Calculated properties

With r²SCAN, we obtain for Al<sub>4</sub>Ga<sub>2</sub>Sb<sub>3</sub>As<sub>3</sub> (P3m1) (remark: without LO-TO splitting) a highest-frequency Γ mode without LO–TO splitting of 360 cm^-1.
Calculations on Zn<sub>6</sub>S<sub>5</sub>Te (C2) with PBEsol yield a volume per atom of 20.5 Å^3/atom.
Calculations on PdO<sub>2</sub>F<sub>5</sub> (P1) (-2.4% strain applied along the [001] axis) with r2SCAN+D3(BJ) yield a maximum first-shell bond length around fluorine of 2.115 Å and a strain averaged over the two transverse directions of 0.921 %.
Calculations on AuSbAs (P2<sub>1</sub>3) with PET-OMAD-S (machine-learned potential) yield a volume per atom of 22.3 Å^3/atom.
Calculations on a free-standing 2D crystal of CrCoS<sub>2</sub>Br<sub>2</sub> (uniaxial strain of +1% parallel to the shortest primitive vector) with HSE06 yield an E<sub>vac</sub> − E<sub>CBM</sub> of 5.24 eV.
Calculations on CuSiF<sub>6</sub> (P-1) (keeping the CuGeF<sub>6</sub> lattice) with PBE0-1/3 yield a total magnetic moment per atom of 0.12 μB/atom.
With r²SCAN, we obtain for Sc<sub>5</sub>LuSe<sub>4</sub>S<sub>4</sub> (P-1) a calculated electronic band gap of 0.00 eV.
With PBEsol, we obtain for GdMnRuGe2 (I-4m2) a lattice parameter a of 4.007 Å, a c-axis lattice parameter of 10.58 Å, a ρ of 8.963 g/cm^3, a mean nearest-neighbor separation of 2.566 Å, a shortest bond length from Gd to its first coordination sphere of 3.104 Å and a maximum first-shell bond length around gadolinium of 3.318 Å.
With r²SCAN, we obtain for BiSrPbSbO<sub>6</sub> (F-43m) a conduction-band effective mass of 0.35 mₑ.
Calculations on Hg2Li2SrP2 (R-3m) with r²SCAN yield a ρ of 6.386 g/cm^3, a mean nearest-neighbor separation of 2.690 Å, a lattice parameter a of 4.304 Å, a c-axis lattice parameter of 27.45 Å and a mean Hg-site bond distance (CN = 11) of 3.097 Å.
Calculations on Co<sub>5</sub>W (Amm2) with r²SCAN yield a ρ of 11.47 g/cm^3, a mean nearest-neighbor separation of 2.445 Å, a lattice parameter a of 4.108 Å, a unit-cell parameter b of 2.571 Å, a c-axis lattice parameter of 13.12 Å and a mean Co-site bond distance (CN = 12) of 2.531 Å.
With r²SCAN, we obtain for Pd<sub>5</sub>ReGe (P4/mmm) (remark: doubtful: the run may have ended in a false, metastable or unconverged electronic or spin state) an E<sub>form</sub> of -0.02 eV/atom.
Calculations on Pb<sub>7</sub>STe<sub>6</sub> (R-3m) (at a pressure of 4 GPa) with r²SCAN yield a ΔV/V<sub>0</sub> of -7.395 %.
With optPBE-vdW, we obtain for PdPt<sub>4</sub>FeSb (P4/mmm) a total magnetic moment per atom of 0.00 μB/atom.
With HSE06, we obtain for Zn<sub>2</sub>HgMgTeSe<sub>3</sub> (Cm) (Cm-type order, 50% pairs of dissimilar atoms) an energy per atom referenced to the Cm-ordered phase with 67% unlike pairs of -4.933 meV atom⁻¹.
With r²SCAN, we obtain for MnCo2InN (P4/mmm) (+1.6% uniaxial strain along [001]) (remark: doubtful) a volume per atom of 11.9 Å^3/atom.
With SevenNet-0+D3(BJ) (machine-learned potential), we obtain for YLaK<sub>2</sub>O<sub>4</sub> (P2/m) (remark: without LO-TO splitting) a highest-frequency Γ mode without LO–TO splitting of 475 cm^-1.
Calculations on LaLi<sub>2</sub>NaP<sub>2</sub> (P-3m1) with HSE06 (remark: doubtful: it includes the strain energy of another functional's geometry) yield an E<sub>form</sub> of -1.05 eV/atom.
Calculations on C<sub>13</sub>H<sub>6</sub>F<sub>3</sub>I<sub>2</sub>N (P2<sub>1</sub>2<sub>1</sub>2<sub>1</sub>) (at a pressure of 6 GPa) with rVV10 (remark: doubtful: the cell isn't fully relaxed) yield a direction-averaged hole mass m<sub>h</sub> (harmonic mean) of 1.242 mₑ.
With r²SCAN, we obtain for NiLa (Cmcm) (under biaxial strain of -1% in the (001) plane) a volume per atom of 22.6 Å^3/atom.
Calculations on PtN<sub>2</sub> (Pa-3) (biaxially strained by +1.6% in the (001) plane, cell otherwise fixed) with r²SCAN yield a direction-averaged hole mass m<sub>h</sub> (harmonic mean) of 0.229 mₑ, an elastic strain energy of 12.09 meV atom⁻¹ and an average in-plane normal stress (+ tensile, − compressive) of 12.35 GPa.
With rev-vdW-DF2, we obtain for SnTaZrS<sub>6</sub> (Cm) (under biaxial strain of +0.5% in the (001) plane) a volume per atom of 21.9 Å^3/atom.
With HSE06, we obtain for SnAg<sub>3</sub>Te<sub>4</sub> (Pmn2<sub>1</sub>) an average DOS within approximately ±0.4 eV of the Fermi level of 0.398 states/eV per atom.
With r²SCAN, we obtain for BeSe2 (C2/m) (at 2 GPa) (remark: doubtful) an average DOS within approximately ±0.2 eV of the Fermi level of 0.169 states/eV per atom, a mean Fermi velocity ⟨v<sub>F</sub>⟩ of 5.308 10⁵ m/s and an enthalpy with the Pnnm phase taken as zero of 89.48 meV atom⁻¹.